First-principles data

When Zn$_{2}$C in Fm-3m, cubic is calculated with TM, the reflectance at 589 nm is 41.21 %, the 589 nm refractive index is 4.032, the extinction coefficient at 589 nm is 1.454, the 193 nm refractive index is 1.838 and the extinction coefficient at 193 nm is 3.010.

When MnPtSe2S2 in P21/m (2 + 2 superlattice) is calculated with r²SCAN+rVV10, the ρ$_{calc}$ is 6.500 g cm⁻³, the avg. NN distance r$_{NN}$ is 2.415 Å, the cell parameter a is 6.125 Å, the b-axis lattice constant is 3.558 Å, the unit-cell parameter c is 11.07 Å and the β (conventional cell) is 90.39 deg.

We ran rev-vdW-DF2 on ordered PdAl$_{0.5}$Ga$_{0.5}$ in P4/mmm, tetragonal (1/1 SL) and found that its volume is 15 Å^3/atom.

When MnFeIr$_{4}$Co$_{2}$ in Pmmm, orthorhombic (1/1 SL) is calculated with DFT-LDA, the total magnetic moment per atom is 0.5 μB/atom.

We ran DFT (PBEsol) on Nb$_{5}$RuSiGe in Pmm2, orthorhombic (1/1 SL) and found that its density of states within about 0.4 eV of the Fermi energy is 0.530 states/eV per atom, its polycrystalline shear modulus in the Voigt-Reuss-Hill approximation is 108.6 GPa, its E$_{Hill}$ is 277.9 GPa, its largest normal-mode wavenumber at the simulation cell's Brillouin-zone center is 311.3 1/cm, its Poisson's ratio ν$_{H}$ in the Hill approximation is 0.280 and its longitudinal wave speed c$_{L}$ in a polycrystal is 6.361 km s⁻¹.

We ran hybrid DFT (HSE06) on AgLaPt$_{2}$Al$_{2}$ in P-3m1, trigonal and found that its E$_{form}$ is -1.0 eV/atom.

When Zr8TeSe2S in P2/m (2 + 2 superlattice) is calculated with DFT (PBEsol), the density of states within about 0.4 eV of the Fermi energy is 0.575 states/eV per atom.

We ran r²SCAN+D3(BJ) on NbVSe$_{4}$ in R3m, rhombohedral (2/2 SL) and found that its volume is 21 Å^3/atom.

When UCo4Sn in F-43m is calculated with HISS, the density of states within about 0.4 eV of the Fermi energy is 0.441 states/eV per atom.

When MoWRhCo in Pmmm, orthorhombic (1/1 SL) is calculated with DFT (r2SCAN), the volume is 14 Å^3/atom.

When Ba2MgCu3Sb2P2 in Pmm2 (1 + 1 superlattice) is calculated with DFT-LDA, the density of states within about 0.4 eV of the Fermi energy is 0.197 states/eV per atom.

When PbSnTeSe in Pm, monoclinic (1/1 SL) is calculated with DFT (r2SCAN), the volume is 33 Å^3/atom.

We ran PET-MAD-S 1.6 (machine-learned potential) on Nb$_{4}$Pt in R-3m, rhombohedral and found that its second-order elastic constant C$_{44}$ is 43.67 GPa, its largest normal-mode wavenumber at the simulation cell's Brillouin-zone center is 204.8 1/cm, its Poisson's ratio ν$_{H}$ in the Hill approximation is 0.366, its longitudinal wave speed c$_{L}$ in a polycrystal is 4.539 km s⁻¹, its transverse sound velocity v$_{t}$ of the polycrystalline aggregate is 2.084 km s⁻¹ and its Debye temperature (elastic) is 269.2 K.

We ran DFT (r2SCAN) on ordered CuAl$_{0.5}$Ga$_{0.5}$O$_{2}$ in P2/c, monoclinic (2/2 SL) and found that its E$_{form}$ is -1.9 eV/atom.

When Ta$_{2}$CoAgCu$_{4}$ in Pmm2, orthorhombic (1/1 SL) is calculated with EAM (force field) (remark: doubtful: it relaxed to a cell whose proportions differ from the given one's by over 8%), the Debye temperature (elastic) is 280.8 K.

We ran optB86b-vdW on Cd$_{2}$HfAlPd$_{4}$ in P4/mmm, tetragonal (1/1 SL) and found that its density of states within about 0.4 eV of the Fermi energy is 0.463 states/eV per atom.